First-principles data

crystal & space group & functional & average DOS within approximately ±0.4 eV of the Fermi level [states/eV per atom] \\
\hline
La$_{5}$Rh$_{2}$Ge & Fmmm, orthorhombic & r2SCAN+SOC & 0.848 \\
La5SnGe2 & Fmmm & LDA & 1.216 \\